Crystal	Space group	System	Functional	Remark	Result
Mg3La3Au2In	P-62m	(10-10) surface plane, 19.6 Å film	PBEsol	-	electronic DOS in a window of about ±0.2 eV centered on the Fermi energy 0.776 states/eV per atom
gamma-TeO2	P212121	(100) surface, 6.4 Å film	PBEsol	-	specific surface energy 0.5 J/m²
silver aluminium selenide (AgAlSe2)	P3m1	(11-20) surface plane, 7.4 Å film	PBEsol	-	electron affinity 3.8 eV
Cu2CdSnSe2Te2	Fmm2	-	HSE06	doubtful	calculated E_gap 0.5 eV
Ir4Rh4Ni	-	(110) surface slab, about 11 Å thick (on the ordered crystal's own axes), with Zn for the outermost Ir	PBEsol	-	average nearest-neighbor distance ⟨d_NN⟩ 2.598 Å; vertical distance between the top and bottom atoms 9.355 Å; distance from a substituted site to the nearest host atom in the film 2.622 Å
Pb2CdS3	Imm2	(100) surface plane, 10.6 Å film	HISS	-	calculated min. direct gap 1.051 eV
YScSe2	R3m	(11-20) surface, 7.6 Å film	PET-OMat-S (machine-learned potential)	-	specific surface energy 0.8 J/m²
Ca2AuO2Br	R-3m	-	WC	doubtful	m_h* (harmonic average over directions) 7.227 m_e
Li4RuH6	R-3c	neutral V(Li) center (6-fold site), 44-atom cell	LMBJ	-	total magnetic moment per cell 1 μ_B; largest atomic spin magnetic moment 0.419 μ_B
L10 NiPt	-	Ge(Pt) center, 1 in 16	vdW-DF-cx	-	electronic DOS in a window of about ±0.4 eV centered on the Fermi energy 1.525 states/eV per atom; spin polarization P close to the Fermi level -30.73 %; total magnetic moment per cell 13.78 μ_B; largest atomic spin magnetic moment 0.649 μ_B
CaCuSb	P6_3/mmc	Sr(Ca) center, 1 in 8	HSE06	-	ΔE_sub -0.1 eV
Co4B6O13	I-43m	-	SCAN+rVV10	not the ground state	largest atomic spin magnetic moment 2.671 μ_B
ZrSb	Cmcm	(010) surface plane, 5.2 Å film	r²SCAN	-	electronic DOS in a window of about ±0.2 eV centered on the Fermi energy 0.783 states/eV per atom
RhPdZnGa	P4mm	neutral Pd(Zn) center, 32-atom cell, from the pure elements	HSE06	doubtful: it includes the strain energy of another functional's geometry	formation energy E_f 0.7 eV
Nb3B2	P4/mbm	-	PBEsol	-	E_form -0.7 eV/atom
Zr2TiO6	P4_2/mnm	-	r²SCAN	-	atomic volume 12 Å3/atom
ScGeSb3Te7	P3m1	Cl substituting for Te (site 6 of 7), 1 in 28	PET-MAD-S 1.6 (machine-learned potential)	doubtful: it includes the strain energy of another functional's geometry	ΔE_sub -0.7 eV
Mg3PtAu2	P4/mmm	(110) surface plane, 6.7 Å film	r²SCAN	-	average nearest-neighbor distance ⟨d_NN⟩ 2.730 Å; film thickness (nucleus to nucleus) 4.654 Å; shortest nearest-neighbor distance 2.604 Å
HfAuIn	P-6m2	Ge(In) center, 1 in 12	r²SCAN	-	unit-cell edge length a 4.665 Å; lattice parameter c 3.146 Å; average bond length at the dopant site (3 nearest neighbors) 2.632 Å; change in average atomic volume -0.885 %
Heusler HfNi2Sn	-	(110) surface plane, 8.8 Å film	PBEsol	-	electronic DOS in a window of about ±0.2 eV centered on the Fermi energy 0.718 states/eV per atom
L12 AuCu3	Pm-3m	-	LDA	-	electronic DOS in a window of about ±0.4 eV centered on the Fermi energy 0.286 states/eV per atom
ordered Ta2.5Nb0.5Rh	P-4m2	neutral V(Ta) center (site 2 of 2), 32-atom cell, from the pure elements	r2SCAN+D3(BJ)	-	formation energy E_f 3.6 eV
ScZrTiAl	P4/nmm	-	r²SCAN	-	E_form -0.2 eV/atom
cubic Laves phase ZrMo2	-	Sc(Zr) center, 1 in 8	OFR2	doubtful: it includes the strain energy of another functional's geometry	ΔE_sub 0.4 eV
Ti2VMo2	R-3m	(0001) surface plane, 18.0 Å film	r²SCAN	-	specific surface energy 2.5 J/m²
NbW2Mo	F-43m	-	r²SCAN	-	unit-cell edge length a 6.384 Å
WC-type molybdenum mononitride	-	Br(N) center, 5.56% Br	r²SCAN	-	unit-cell edge length a 2.903 Å; lattice parameter c 2.881 Å; average bond length at the dopant site (6 nearest neighbors) 2.431 Å; change in average atomic volume 4.364 %
Hf2ZrNbN4	P-6m2	(11-20) surface plane, 7.7 Å film	HSE06	-	calculated E_gap 0.0 eV
Sr6LiMgPd6	C2/m	-	r²SCAN	-	average distance between Mg and its 4 nearest neighbours 2.686 Å; average distance between Li and its 4 nearest neighbours 2.643 Å
WNi3	Pm-3n	-	PBEsol	-	bulk modulus 270 GPa
ordered SnTe0.75S0.25	Cmc2_1	-	rev-vdW-DF2	-	atomic volume 31 Å3/atom
Sc5Si3	P63/mcm	-	MS2	-	electronic DOS in a window of about ±0.4 eV centered on the Fermi energy 0.589 states/eV per atom